First-principles data

[ωB97M-V//ωB97X-D3(BJ)] gaseous MoO(Me-amd), name: (N,N'-dimethylacetamidinato)oxomolybdenum (remark: not checked against measurements; spin-contaminated): electron affinity at the fixed neutral geometry = 0.21 eV
[B2GP-PLYP-D3(BJ)//ωB97X-D3(BJ)] gaseous CuBr, name: copper monobromide (remark: not checked against measurements): electron affinity at the fixed neutral geometry = 1.31 eV, adiabatic electron affinity (AEA) = 1.35 eV, vertical detachment energy of the anion = 1.49 eV
[CCSD(T)//ωB97X-D3(BJ)] gaseous BaI, name: barium monoiodide (remark: not checked against measurements; the neutral has a lower form; probably a little low, as the bonds to iodine come out too short): electron affinity at the fixed neutral geometry = 1.06 eV
[B2GP-PLYP-D3(BJ)//ωB97X-D3(BJ)] gaseous BBr3, name: boron tribromide (remark: not checked against measurements): electron affinity at the fixed neutral geometry = 0.24 eV, adiabatic electron affinity (AEA) = 0.84 eV, vertical detachment energy of the anion = 1.89 eV
[B2GP-PLYP-D3(BJ)//ωB97X-D3(BJ)] gaseous SnCl2I2, name: dichlorodiiodotin (remark: not checked against measurements; probably a little low, as the bonds to iodine come out too short): electron affinity at the fixed neutral geometry = 1.62 eV, vertical detachment energy of the anion = 3.35 eV
[B2GP-PLYP-D3(BJ)//ωB97X-D3(BJ)] gaseous Zr(NH2)(NMe2), name: amido(dimethylamido)zirconium (remark: not checked against measurements; a ground state's spin is unsure; spin-contaminated): electron affinity at the fixed neutral geometry = 0.29 eV, adiabatic electron affinity (AEA) = 0.44 eV
[PBE0-D3(BJ)//ωB97X-D3(BJ)] gaseous AlFCl2, name: dichlorofluoroaluminium (remark: not checked against measurements): electron affinity at the fixed neutral geometry = 0.23 eV, adiabatic electron affinity (AEA) = 1.33 eV, vertical detachment energy of the anion = 2.58 eV
[ωB97M-V//ωB97X-D3(BJ)] gaseous Ru(OMe), name: methoxoruthenium (remark: not checked against measurements; unsure, as CCSD(T) disagrees; not a one-electron transition, so may not be a spectrum's first strong band): electron affinity at the fixed neutral geometry = 0.64 eV
[B2GP-PLYP-D3(BJ)//ωB97X-D3(BJ)] gaseous CoI2, name: cobalt diiodide (remark: not checked against measurements; probably a little low, as the bonds to iodine come out too short): electron affinity at the fixed neutral geometry = 3.08 eV, vertical detachment energy of the anion = 3.16 eV
[ωB97M-V//ωB97X-D3(BJ)] gaseous CdI, name: cadmium monoiodide (remark: not checked against measurements; probably a little low, as the bonds to iodine come out too short): electron affinity at the fixed neutral geometry = 2.07 eV, vertical detachment energy of the anion = 2.64 eV
[ωB97M-V//ωB97X-D3(BJ)] gaseous MoCl4(OiPr), name: tetrachloro(isopropoxo)molybdenum (remark: not checked against measurements): electron affinity at the fixed neutral geometry = 3.14 eV, adiabatic electron affinity (AEA) = 3.73 eV, vertical detachment energy of the anion = 4.07 eV
[B2GP-PLYP-D3(BJ)//ωB97X-D3(BJ)] gaseous Ru(O)H, name: hydridooxoruthenium (remark: not checked against measurements; spin-contaminated): electron affinity at the fixed neutral geometry = 1.03 eV
[PBE0-D3(BJ)//ωB97X-D3(BJ)] gaseous MnO2Cl, name: chlorodioxomanganese (remark: not checked against measurements; a ground state's spin is unsure): electron affinity at the fixed neutral geometry = 2.90 eV, vertical detachment energy of the anion = 3.75 eV
[CCSD(T)//ωB97X-D3(BJ)] gaseous TaS, name: tantalum monosulfide (remark: not checked against measurements; includes a large, rough spin-orbit shift; a ground state's spin is unsure; spin-contaminated): electron affinity at the fixed neutral geometry = 1.10 eV
[PBE0-D3(BJ)//ωB97X-D3(BJ)] gaseous RhOI2, name: diiodooxorhodium (remark: not checked against measurements; probably a little low, as the bonds to iodine come out too short): electron affinity at the fixed neutral geometry = 2.87 eV, vertical detachment energy of the anion = 3.87 eV
[B2GP-PLYP-D3(BJ)//ωB97X-D3(BJ)] gaseous IrO3, name: iridium trioxide (remark: not checked against measurements; spin-contaminated): electron affinity at the fixed neutral geometry = 3.47 eV, adiabatic electron affinity (AEA) = 3.81 eV
[B2GP-PLYP-D3(BJ)//ωB97X-D3(BJ)] gaseous CoCp(CO)(N2), name: carbonyl(cyclopentadienyl)(dinitrogen)cobalt (remark: not checked against measurements; the double hybrid and the other functionals disagree; a ground state's spin is unsure): electron affinity at the fixed neutral geometry = -1.08 eV
[r2SCAN-D4//ωB97X-D3(BJ)] gaseous NiClBr, name: bromochloronickel (remark: not checked against measurements; not a one-electron transition, so may not be a spectrum's first strong band): electron affinity at the fixed neutral geometry = 2.62 eV, vertical detachment energy of the anion = 2.80 eV
[CCSD(T)//ωB97X-D3(BJ)] gaseous Co(MeCp), name: (methylcyclopentadienyl)cobalt (remark: not checked against measurements): electron affinity at the fixed neutral geometry = 0.86 eV, adiabatic electron affinity (AEA) = 0.82 eV, vertical detachment energy of the anion = 0.94 eV
[PBE0-D3(BJ)//ωB97X-D3(BJ)] gaseous HfOI, name: iodooxohafnium (remark: not checked against measurements; probably a little low, as the bonds to iodine come out too short): electron affinity at the fixed neutral geometry = 1.75 eV, vertical detachment energy of the anion = 1.93 eV
[CCSD(T)//ωB97X-D3(BJ)] gaseous AlH(SiMe3), name: hydrido(trimethylsilyl)aluminium (remark: not checked against measurements; spin-contaminated): electron affinity at the fixed neutral geometry = 0.78 eV
[ωB97M-V//ωB97X-D3(BJ)] gaseous TiOI2, name: diiodooxotitanium (remark: not checked against measurements; probably a little low, as the bonds to iodine come out too short): electron affinity at the fixed neutral geometry = 2.69 eV
[CCSD(T)//ωB97X-D3(BJ)] gaseous IrCl, name: iridium monochloride (remark: not checked against measurements; includes a large, rough spin-orbit shift): electron affinity at the fixed neutral geometry = 1.80 eV
[CCSD(T)//ωB97X-D3(BJ)] gaseous GeBr2I2, name: dibromodiiodogermane (remark: not checked against measurements; probably a little low, as the bonds to iodine come out too short): electron affinity at the fixed neutral geometry = 1.48 eV, vertical detachment energy of the anion = 3.12 eV
[r2SCAN-D4//ωB97X-D3(BJ)] gaseous IrOCl2, name: dichlorooxoiridium (remark: not checked against measurements; includes a large, rough spin-orbit shift): electron affinity at the fixed neutral geometry = 2.29 eV
[ωB97M-V//ωB97X-D3(BJ)] gaseous Rh(C2H4)2, name: bis(ethylene)rhodium (remark: not checked against measurements; unsure, as CCSD(T) disagrees): electron affinity at the fixed neutral geometry = 0.79 eV, adiabatic electron affinity (AEA) = 0.90 eV
[ωB97M-V//ωB97X-D3(BJ)] gaseous CoO(OH), name: hydroxooxocobalt (remark: not checked against measurements): electron affinity at the fixed neutral geometry = 2.41 eV, adiabatic electron affinity (AEA) = 2.48 eV, vertical detachment energy of the anion = 2.58 eV
[PBE0-D3(BJ)//ωB97X-D3(BJ)] gaseous (COF)2, name: oxalyl fluoride (remark: not checked against measurements): electron affinity at the fixed neutral geometry = 0.98 eV, vertical detachment energy of the anion = 2.24 eV
[ωB97M-V//ωB97X-D3(BJ)] gaseous S2Cl2, name: disulfur dichloride (remark: not checked against measurements): electron affinity at the fixed neutral geometry = 0.39 eV
[ωB97M-V//ωB97X-D3(BJ)] gaseous Fe(C2H4)(CO)3, name: tricarbonyl(ethylene)iron (remark: not checked against measurements; a ground state's spin is unsure; spin-contaminated): electron affinity at the fixed neutral geometry = 1.15 eV
[r2SCAN-D4//ωB97X-D3(BJ)] gaseous GeBrI, name: bromoiodogermylene (remark: not checked against measurements; probably a little low, as the bonds to iodine come out too short): electron affinity at the fixed neutral geometry = 1.56 eV, vertical detachment energy of the anion = 1.91 eV
[PBE0-D3(BJ)//ωB97X-D3(BJ)] gaseous B2Br4, name: diboron tetrabromide (remark: not checked against measurements): electron affinity at the fixed neutral geometry = 0.83 eV, adiabatic electron affinity (AEA) = 2.17 eV, vertical detachment energy of the anion = 2.60 eV